Li4Mo3O8 [R3m]
functional: DFT-PBE
magnetic moment: 0.00 μ_B/atom

rhombohedral Mn<sub>2</sub>Ni<sub>3</sub>RuGa<sub>2</sub> [R3m]
functional: DFT (r2SCAN)
magnetic moment: 1.23 μ_B/atom

CoTl8O [P4/nmm]
functional: DFT (r2SCAN)
magnetic moment: 0.00 μ_B/atom

orthorhombic Fe<sub>2</sub>GaO<sub>4</sub> [Imma]
functional: r2SCAN+U
magnetic moment: 0.00 μ_B/atom
measured: Fe2GaO4 (spinel, Fd-3m): saturation moment per atom 0.679 μB (quenched)

cubic CsAlVF<sub>6</sub> [F-43m]
functional: DFT (r2SCAN)
magnetic moment: 0.33 μ_B/atom

NaLi4F5 [R-3m]
functional: DFT (r2SCAN)
magnetic moment: 0.00 μ_B/atom

tetragonal EuRe<sub>4</sub>B<sub>4</sub> [P4<sub>2</sub>/n]
functional: DFT (r2SCAN)
magnetic moment: 0.75 μ_B/atom

cubic V<sub>2</sub>BO<sub>4</sub> [Fd-3m]
functional: DFT-PBE
magnetic moment: 0.00 μ_B/atom

CuFeCl4 [C2/c]
functional: r2SCAN+U
magnetic moment: 0.83 μ_B/atom

tetragonal Zn₂CsPS [I4mm]
functional: r2SCAN+rVV10
magnetic moment: 0.00 μ_B/atom

cubic LaAu<sub>2</sub>Sn [Fm-3m]
functional: DFT (r2SCAN)
magnetic moment: 0.00 μ_B/atom

tetragonal Sr<sub>3</sub>Zn<sub>2</sub>O<sub>4</sub>I<sub>2</sub> [I4/mmm]
functional: r2SCAN+rVV10
magnetic moment: 0.00 μ_B/atom

tetragonal Cs<sub>3</sub>CuO<sub>2</sub> [P4<sub>2</sub>/mnm]
functional: DFT (r2SCAN)
magnetic moment: 0.00 μ_B/atom

B2 ScIr [Pm-3m]
functional: DFT (r2SCAN)
magnetic moment: 0.00 μ_B/atom

rhombohedral Pa<sub>2</sub>OsSe [R-3m]
functional: DFT (r2SCAN)
magnetic moment: 0.00 μ_B/atom

tetragonal Co₉CeSi₄ [I4/mcm]
functional: DFT-PBEsol
remark: the magnetic order is undecided
magnetic moment: 0.18 μ_B/atom

orthorhombic BaU<sub>2</sub>Te<sub>6</sub> [Amm2]
functional: DFT-PBE
magnetic moment: 0.50 μ_B/atom

triclinic Li<sub>2</sub>ZrSiO<sub>5</sub> [P-1]
functional: DFT (r2SCAN)
magnetic moment: 0.00 μ_B/atom

orthorhombic DyNiGe<sub>2</sub> [Immm]
functional: DFT-PBE
remark: 4f moments left out
magnetic moment: 0.00 μ_B/atom

cubic LiReMn<sub>2</sub>H<sub>6</sub> [Fm-3m]
functional: r2SCAN+rVV10
magnetic moment: 0.00 μ_B/atom

tetragonal Tl<sub>2</sub>PtBr<sub>4</sub> [P4/mmm]
functional: r2SCAN+rVV10
magnetic moment: 0.00 μ_B/atom

orthorhombic Ni<sub>3</sub>O<sub>4</sub> [Cmmm]
functional: r2SCAN+U
magnetic moment: 0.00 μ_B/atom

rhombohedral Ba<sub>2</sub>BiAt [R-3m]
functional: DFT (r2SCAN)
magnetic moment: 0.00 μ_B/atom

rhombohedral CaBiBrCl [R-3m]
functional: r2SCAN+rVV10
magnetic moment: 0.00 μ_B/atom